Simulation summary

Formula	System	Functional	Remark	Result
interstitial Na in amorphous Ru₇₀Ta₃₀	starting positions at the largest voids, after relaxation, mean over sites	DFT-r2SCAN	not checked against measurements; a learned potential made the glass; some hops end in hardly any well; a lower path may be missing	solution energy at the easiest hop's saddle (against bulk Na) 4.43 eV
interstitial La in amorphous Ti₃₅Al₁₅N₅₀	starting positions at the largest voids, after relaxation, mean over sites	DFT-r2SCAN	this method missed its lab check; a learned potential made the glass; an estimate, as the glass settled further at some sites; single hops understate the barrier to diffusion	solution energy at the easiest hop's saddle (against bulk La) 1.89 eV